freestanding (101)-oriented Hf0.5Zr0.5O2 thin film 6 cation layers thick, cut from the ferroelectric orthorhombic Pca2_1 phase, polarization along c, alternating Hf and Zr planes, 1 F⁻ adsorbed on the positive surface and as many O replaced by F on the negative surface per 37 Å² cell | one-shot HSE06 on r²SCAN+rVV10 orbitals and geometries (remark: this method missed its lab check; the k-mesh can miss a band edge) | ionisation energy from the bulk band edge (polarisation's positive face) 8.03 eV | ionisation energy from the bulk band edge (polarisation's negative face) 8.35 eV
free-standing (111) slab of monoclinic (P21/c) HfO2 with 5 cation layers, with 3 adsorbed HCl per face in a 49 Å² surface unit cell | one-shot HSE06 on r²SCAN+rVV10 orbitals and geometries (remark: not checked against measurements; sensitive to the arrangement of H; the k-mesh can miss a band edge) | IP (surface with the higher vacuum level) 8.21 eV | depth of the valence band maximum below the lower of the two surface vacuum levels 8.15 eV | EA (higher-vacuum-level surface) 3.05 eV | E_vac − E_CBM on the side where the vacuum level is lower 2.99 eV | calculated bandgap (counting any surface states) 5.16 eV